First-principles data

* rhombohedral CsW2O6 (R3m, No. 160): DFT (r2SCAN) density 7.17 g cm⁻³, signed distance to the hull of all other phases (positive above) 24 meV per atom, cohesive energy 6.09 eV/atom, DOS at the Fermi level 0.18 per eV per atom
* monoclinic Zr20Sb12N3Te (C2/m, No. 12), spin polarisation off: DFT (r2SCAN) theoretical band-gap energy 0.0 eV
* tetragonal Sr2CoRuO6 (P4/mbm, No. 127), double counting: fixed, kelvin: 1200: PBEsol+DMFT at 1200 K with a fixed double counting relative DMFT spectral weight of the magnetic ions at the poorer gap edge (taken as 0 for no gap or a gap set by a wide band) 0.00 %
* Sr2LaN2Cl (P-3m1): DFT (r2SCAN) heat of formation -1.6 eV/atom
* hexagonal GeSe (P63mc, No. 186): r²SCAN+rVV10 heat of formation -0.1 eV/atom [expt.: GeSe (Pnma): formation enthalpy -50.3 kJ/mol (298.15 K, fluorine combustion calorimetry)]
* rhombohedral Zr2CO (R-3m, No. 166): DFT (r2SCAN) bulk modulus K 209 GPa
* Zr6AuAl2 (P-62m), face: (0 0 1): a learned potential, on slabs that it relaxed and DFT didn't average surface energy of the equilibrium crystal shape from slabs relaxed with a machine-learned potential rather than DFT 1.96 J/m², relative area of the predominant {hkl} family on the equilibrium crystal shape (ECS), from MLIP-optimized slabs without DFT reoptimization 34 %, Wulff shape flatness (MLIP-relaxed slabs, no DFT relaxation) 1.05, elongation of the Wulff construction from slabs optimized with a machine learning interatomic potential but not with DFT 1, ECS sphericity from MLFF-relaxed slabs without DFT relaxation 0.97, Wulff area fraction of {001} from slabs relaxed with a machine-learned potential and not with DFT 4 %
* monoclinic TiAs2O5 (P21/c, No. 14): hybrid DFT (HSE06) theoretical band gap including spin-orbit coupling 4.63 eV, signed distance to the hull of all other phases (positive above) 38 meV per atom
* tetragonal NdOCl (P4/nmm, No. 129), face: (0 0 1): r²SCAN+rVV10 ⟨γ⟩_Wulff 0.73 J/m², largest {hkl} Wulff area fraction 47 %, particle flatness (Wulff model) 2.45, crystal elongation from the Wulff construction 1, Wulff crystal sphericity 0.82, ΔE_f (5 nm particle) -3.349 eV/atom
* La3CuSnSe7 (P63): r²SCAN+rVV10 magnetization M 0.0 μB/atom
* monoclinic Cs6Cu12ScTi2Mo2ReTe8Se12S4 (C2, No. 5): DFT (r2SCAN) cell volume per atom 32 A^3/atom
* triclinic LiLuHf4Zr15O39 (P1, No. 1): DFT (r2SCAN) cell volume per atom 12 A^3/atom
* Cs3MgI5 (I4/mcm), (211) surface: r²SCAN+rVV10 surface formation energy 0.2 J/m²
* rhombohedral Au3ScO6 (R-3m, No. 166): hybrid DFT (HSE06) theoretical direct band gap 3.28 eV, theoretical band gap including spin-orbit coupling 3.15 eV, density 6.77 g cm⁻³, signed distance to the hull of all other phases (positive above) 94 meV per atom
* tetragonal Th2Ta (I4/mcm, No. 140): DFT (r2SCAN) heat of formation 0.3 eV/atom
* tetragonal Ca2NiAl4Si2 (I4/mmm, No. 139): DFT (r2SCAN) modulus of elasticity in shear 54 GPa, Young's modulus E 131 GPa
* rhombohedral Ni37MnO38 (R-3, No. 148): r²SCAN+U heat of formation -1.3 eV/atom
* Si4ON4H2 (Cmc21): r²SCAN+D4 interlayer slip barrier per unit area 7.25 meV/Å², interlayer sliding barrier (at the harder gap if there are two) 7.25 meV/Å²
* tetragonal BaMn4FeGeAs2 (P4/mmm, No. 123): DFT (r2SCAN) density 6.23 g cm⁻³, signed distance to the hull of all other phases (positive above) 88 meV per atom, cohesive energy 3.77 eV/atom, DOS at the Fermi level 0.39 per eV per atom
* indium beta-alumina (InAl11O17): hybrid DFT (HSE06) theoretical direct band gap 4.80 eV, theoretical band gap including spin-orbit coupling 4.72 eV
* AlB2-type TiB2 (P6/mmm, No. 191): DFT (r2SCAN) modulus of elasticity in shear 268 GPa, Young's modulus E 599 GPa [expt.: shear modulus 259 GPa (ceramic, extrapolated to zero porosity), Young's modulus 560 GPa (298 K)]
* Mg31Zn8RuO40 (Cmmm): DFT (r2SCAN) magnetization M 0.0 μB/atom
* tetragonal V2Bi (I4/mmm, No. 139): DFT (r2SCAN) largest site-resolved magnetic moment 1.58 μB, volume magnetization μ_0M 0.00 T, absolute value of the spin polarization at E_F 0.00 %
* tetragonal SnP (110): DFT (r2SCAN) surface formation energy 0.5 J/m²